a-ZrO2-coated a-Al2O3, Al atom (bonded to 4 O at 1.71 to 1.85 Å; 2.7 Å from the defect's centre; 4.4 Å into the amorphous Al2O3 from the interface) at an O vacancy (charge +2; 5.2 Å into the amorphous Al2O3 from the interface) in a stack; PBEsol ΔSCF on HSE06 geometries (remark: atoms' shifts narrowly missed their lab check; one small model of the interface; includes a wider rearrangement of the stack; the frozen core made Al's shifts 12% off in test molecules); core-level Al 2p binding-energy shift (relative to the same atom without the defect) 1.27 eV; initial-state part of the Al 2p shift (relative to the same atom without the defect) 1.31 eV; final-state (screening) part of the Al 2p shift (relative to the same atom without the defect) -0.04 eV
zinc-blende AlAs (F-43m), interstitial H, charge -1, atom: Al with 1 H at 1.86 Å and 4 As at 2.44 to 2.70 Å, 1.9 Å from the defect; r²SCAN ΔSCF (remark: such values missed their lab check, which had only other elements); core-level Al 2p binding-energy shift (relative to the perfect crystal) -0.44 eV; initial-state part of the Al 2p shift (relative to the perfect crystal) -0.45 eV; final-state (screening) part of the Al 2p shift (relative to the perfect crystal) 0.01 eV
a-HfO2-coated a-Al2O3, Al atom (bonded to 3 O at 1.78 to 1.83 Å and 1 Hf at 3.04 Å; 1.6 Å from the defect's centre; 0.2 Å into the amorphous HfO2 from the interface) at an O vacancy (charge 0; 1.7 Å into the amorphous HfO2 from the interface) in a stack; r²SCAN ΔSCF on HSE06 geometries (remark: atoms' shifts narrowly missed their lab check; one small model of the interface; the frozen core made Al's shifts 12% off in test molecules); core-level Al 2p binding-energy shift (relative to the same atom without the defect) -1.36 eV
a-Al2O3-coated a-InGaZnO4, Al atom (bonded to 4 O at 1.74 to 1.81 Å; 3.0 Å from the defect's centre; 1.3 Å into the amorphous Al2O3 from the interface) at an O vacancy (charge +2; 2.0 Å into the amorphous Al2O3 from the interface) in a stack; HSE06 ΔSCF (remark: atoms' shifts narrowly missed their lab check; one small model of the interface; includes a wider rearrangement of the stack; the frozen core made Al's shifts 12% off in test molecules; not converged with the cell's size); core-level Al 2p binding-energy shift (relative to the mean line inside the amorphous Al2O3 without the defect) 0.60 eV
alpha-Al2O3 (R-3c), C on O's site next to C on O's site, charge -2, atom: Al with 3 O at 1.83 to 1.92 Å and 2 C at 1.86 to 1.93 Å, 1.9 Å from the defect; HSE06 ΔSCF on r²SCAN geometries (remark: such values missed their lab check, which had only other elements); core-level Al 2p binding-energy shift (relative to the perfect crystal) -2.83 eV
amorphous Al2O3 on the (001) surface of SnO, Al atom (bonded to 5 O at 1.80 to 1.94 Å; 5.2 Å into the amorphous Al2O3 from the interface) in a stack; r²SCAN ΔSCF on HSE06+D3(BJ) geometries (remark: atoms' shifts narrowly missed their lab check; one small model of the interface; the frozen core made Al's shifts 12% off in test molecules); core-level Al 2p binding-energy shift (relative to the mean line inside the amorphous Al2O3) 0.33 eV
a-Al2O3-coated a-In3GaZn2O8, Al atom (bonded to 4 O at 1.74 to 1.80 Å; 2.3 Å into the amorphous Al2O3 from the interface) in a stack; HSE06 ΔSCF (remark: atoms' shifts narrowly missed their lab check; one small model of the interface; the frozen core made Al's shifts 12% off in test molecules); core-level Al 2p binding-energy shift (relative to the mean line inside the amorphous Al2O3) 0.02 eV
a-Al2O3 with Pt(111) top and bottom electrodes, Al atom (bonded to 4 O at 1.75 to 1.81 Å; 5.4 Å into the amorphous Al2O3 from the electrode's outer plane) in a stack; LAK ΔSCF on r²SCAN geometries (remark: atoms' shifts narrowly missed their lab check; one small model of the interface; the shift's zero is unsure by a few tenths of an eV; the frozen core made Al's shifts 12% off in test molecules); core-level Al 2p binding-energy shift (relative to the mean line 3 to 5.5 Å from the metal in the amorphous Al2O3) 0.46 eV
monoclinic HZO (HfZrO4) (Pc), Al–H defect pair (Al_Hf–H_i), polar orthorhombic phase, Hf and Zr in alternate (001) planes, charge -2, atom: Al with 6 O at 1.89 to 2.11 Å, part of the defect; PBEsol ΔSCF on r²SCAN geometries (remark: such values missed their lab check, which had only other elements); core-level Al 2p binding-energy shift (relative to Al on Hf's site at charge -1) -0.15 eV
(0001) Al0.25Ga0.75N capped with Al2O3, Al atom (bonded to 4 O at 1.73 to 1.80 Å; 2.5 Å from the defect's centre; 4.2 Å into the amorphous Al2O3 from the interface at the N face (000-1) of Al0.25Ga0.75N) at an O vacancy (charge +2; 3.2 Å into the amorphous Al2O3 from the interface at the N face (000-1) of Al0.25Ga0.75N) in a stack; r²SCAN ΔSCF on HSE06 geometries (remark: atoms' shifts narrowly missed their lab check; one small model of the interface; the glass has partly ordered; includes a wider rearrangement of the stack; atoms move off their sites; the frozen core made Al's shifts 12% off in test molecules; includes this model's interface dipole); core-level Al 2p binding-energy shift (relative to the mean line inside the Al0.25Ga0.75N without the defect) 2.03 eV
wurtzite AlN (P63mc), Al on N's site, charge +2, atom: Al with 2 N at 2.08 to 2.18 Å and 4 Al at 2.25 to 2.69 Å, part of the defect; PBEsol ΔSCF on r²SCAN geometries (remark: such values missed their lab check, which had only other elements); core-level Al 2p binding-energy shift (relative to the perfect crystal) 0.39 eV
amorphous Al2O3 on amorphous SiO2, Al atom (bonded to 5 O at 1.79 to 1.99 Å; 5.6 Å into the amorphous Al2O3 from the interface) in a stack; r²SCAN ΔSCF on HSE06 geometries (remark: atoms' shifts narrowly missed their lab check; one small model of the interface; the frozen core made Al's shifts 12% off in test molecules); core-level Al 2p binding-energy shift (relative to the mean line inside the amorphous Al2O3) 0.16 eV
Si(001)–Al2O3 interface, Al atom (bonded to 5 O at 1.76 to 1.97 Å; 1.9 Å from the defect's centre; 2.1 Å into the amorphous Al2O3 from the interface) at an O vacancy (charge 0; 0.2 Å into the amorphous Al2O3 from the interface) in a stack; r²SCAN ΔSCF on HSE06 geometries (remark: atoms' shifts narrowly missed their lab check; one small model of the interface; includes a wider rearrangement of the stack; the frozen core made Al's shifts 12% off in test molecules); core-level Al 2p binding-energy shift (relative to the same atom without the defect) -0.08 eV
silicon (Si), Al–As defect pair (AlSi–AsSi), charge 0, atom: Al with 3 Si at 2.41 Å and 1 As at 2.48 Å, part of the defect; PBEsol ΔSCF on r²SCAN geometries (remark: such values missed their lab check, which had only other elements; one k-point can split like atoms by about 0.3 eV); core-level Al 2p binding-energy shift (relative to Al on Si's site at charge -1) 0.75 eV
alpha-quartz SiO2 (P3221), Al on Si's site next to a vacancy of O, charge -1, atom: Al with 3 O at 1.73 to 1.75 Å and 1 Si at 2.51 Å, part of the defect; HSE06 ΔSCF on r²SCAN geometries (remark: such values missed their lab check, which had only other elements); core-level Al 2p binding-energy shift (relative to Al on Si's site at charge -1) -0.09 eV
TiN(001)/amorphous Al2O3/TiN(001), Al atom (bonded to 5 O at 1.76 to 2.13 Å; 4.0 Å into the amorphous Al2O3 from the electrode's outer plane) in a stack; LAK ΔSCF on r²SCAN geometries (remark: atoms' shifts narrowly missed their lab check; one small model of the interface; the stack has a lower, rebuilt form; the shift's zero is unsure by a few tenths of an eV; the frozen core made Al's shifts 12% off in test molecules); core-level Al 2p binding-energy shift (relative to the mean line 3 to 5.5 Å from the metal in the amorphous Al2O3) -0.09 eV
coherent epitaxial film of Al0.25Ga0.75N on the (0001) surface of GaN, Al atom (bonded to 4 N at 1.90 Å; 1.0 Å into the Al0.25Ga0.75N from the interface at the N face (000-1) of GaN) in a stack; PBEsol ΔSCF on HSE06 geometries (remark: atoms' shifts narrowly missed their lab check; one small model of the interface; the alloy is an ordered stand-in; the frozen core made Al's shifts 12% off in test molecules); core-level Al 2p binding-energy shift (relative to the mean line inside the Al0.25Ga0.75N) -0.02 eV; initial-state part of the Al 2p shift (relative to the mean line inside the Al0.25Ga0.75N) -0.02 eV; final-state (screening) part of the Al 2p shift (relative to the mean line inside the Al0.25Ga0.75N) 0.00 eV
amorphous Al2O3 with an orthorhombic Hf0.5Zr0.5O2(100) overlayer, Al atom (bonded to 6 O at 1.92 to 2.01 Å; 1.0 Å into the amorphous Al2O3 from the interface) in a stack; HSE06 ΔSCF (remark: atoms' shifts narrowly missed their lab check; one small model of the interface; the alloy is an ordered stand-in; the frozen core made Al's shifts 12% off in test molecules); core-level Al 2p binding-energy shift (relative to the mean line inside the amorphous Al2O3) 0.25 eV
a-Al2O3-coated a-InGaZn4O7, Al atom (bonded to 5 O at 1.83 to 1.94 Å; 3.7 Å from the defect's centre; 3.6 Å into the amorphous Al2O3 from the interface) at an O vacancy with added 2 H (charge +2; 0.1 Å into the amorphous Al2O3 from the interface) in a stack; r²SCAN ΔSCF on HSE06 geometries (remark: atoms' shifts narrowly missed their lab check; one small model of the interface; includes a wider rearrangement of the stack; atoms move off their sites; the frozen core made Al's shifts 12% off in test molecules); core-level Al 2p binding-energy shift (relative to the same atom without the defect) 1.39 eV
a-Al2O3-coated a-InGa3Zn2O8, Al atom (bonded to 4 O at 1.81 to 2.23 Å; 1.6 Å from the defect's centre; 3.7 Å into the amorphous Al2O3 from the interface) at an O vacancy (charge 0; 5.2 Å into the amorphous Al2O3 from the interface) in a stack; r²SCAN ΔSCF on HSE06 geometries (remark: atoms' shifts narrowly missed their lab check; one small model of the interface; the frozen core made Al's shifts 12% off in test molecules); core-level Al 2p binding-energy shift (relative to the same atom without the defect) -1.14 eV
β-gallium oxide (C2/m), Al–O defect pair (Al_Ga–O_i), charge -2, on the Ga site with 6 O at 1.94 to 2.08 Å, atom: Al with 6 O at 1.76 to 1.98 Å, part of the defect; r²SCAN ΔSCF (remark: such values missed their lab check, which had only other elements); core-level Al 2p binding-energy shift (relative to Al on Ga's site at charge 0) -1.08 eV; initial-state part of the Al 2p shift (relative to Al on Ga's site at charge 0) -1.08 eV; final-state (screening) part of the Al 2p shift (relative to Al on Ga's site at charge 0) 0.00 eV
Al2O3 on the Ga-terminated GaSb(001) surface, Al atom (bonded to 6 O at 1.89 to 2.09 Å; 2.3 Å into the amorphous Al2O3 from the interface) in a stack; HSE06 ΔSCF (remark: atoms' shifts narrowly missed their lab check; one small model of the interface; the frozen core made Al's shifts 12% off in test molecules); core-level Al 2p binding-energy shift (relative to the mean line inside the amorphous Al2O3) -0.30 eV
(0001) GaN capped with Al2O3, Al atom (bonded to 3 O at 1.78 to 1.82 Å and 1 Al at 2.58 Å; 1.8 Å from the defect's centre; 1.9 Å into the amorphous Al2O3 from the interface at the Ga face (0001) of GaN) at an O vacancy (charge 0; 2.7 Å into the amorphous Al2O3 from the interface at the Ga face (0001) of GaN) in a stack; HSE06 ΔSCF (remark: atoms' shifts narrowly missed their lab check; one small model of the interface; the glass has partly ordered; the frozen core made Al's shifts 12% off in test molecules); core-level Al 2p binding-energy shift (relative to the mean line inside the amorphous Al2O3 without the defect) -1.49 eV
Al2O3 on the Ga-terminated GaAs(001) surface, Al atom (bonded to 4 O at 1.75 to 1.81 Å; 1.0 Å into the amorphous Al2O3 from the interface) in a stack; PBEsol ΔSCF on HSE06 geometries (remark: atoms' shifts narrowly missed their lab check; one small model of the interface; the frozen core made Al's shifts 12% off in test molecules); core-level Al 2p binding-energy shift (relative to the mean line inside the amorphous Al2O3) -0.47 eV; initial-state part of the Al 2p shift (relative to the mean line inside the amorphous Al2O3) -0.13 eV; final-state (screening) part of the Al 2p shift (relative to the mean line inside the amorphous Al2O3) -0.34 eV
amorphous Al2O3 layer on beta-Ga2O3(-201), Al atom (bonded to 4 O at 1.74 to 1.79 Å; 3.5 Å from the defect's centre; 3.7 Å into the amorphous Al2O3 from the interface) at an O vacancy (charge +2; 5.4 Å into the amorphous Al2O3 from the interface) in a stack; r²SCAN ΔSCF on HSE06 geometries (remark: atoms' shifts narrowly missed their lab check; one small model of the interface; the glass has partly ordered; includes a wider rearrangement of the stack; atoms move off their sites; the frozen core made Al's shifts 12% off in test molecules); core-level Al 2p binding-energy shift (relative to the mean line inside the amorphous Al2O3 without the defect) 0.51 eV
overlayer of Al2O3 on (001)-oriented In0.5Ga0.5As terminated by cations, Al atom (bonded to 4 O at 1.75 to 1.86 Å; 1.1 Å into the amorphous Al2O3 from the interface) in a stack; r²SCAN ΔSCF on HSE06 geometries (remark: atoms' shifts narrowly missed their lab check; one small model of the interface; the alloy is an ordered stand-in; the frozen core made Al's shifts 12% off in test molecules); core-level Al 2p binding-energy shift (relative to the mean line inside the amorphous Al2O3) -0.12 eV
coherent epitaxial film of Al0.5Ga0.5N on the (0001) surface of GaN, Al atom (bonded to 4 N at 1.89 to 1.91 Å; 6.0 Å into the Al0.5Ga0.5N from the interface at the N face (000-1) of GaN) in a stack; r²SCAN ΔSCF on HSE06 geometries (remark: atoms' shifts narrowly missed their lab check; one small model of the interface; the alloy is an ordered stand-in; the frozen core made Al's shifts 12% off in test molecules); core-level Al 2p binding-energy shift (relative to the mean line inside the Al0.5Ga0.5N) -0.01 eV